First-principles data

Calculations on C5RuSe5 (space group No. 15) (under 2 GPa pressure) with HSE06 yield a calculated band gap of 1.53 eV.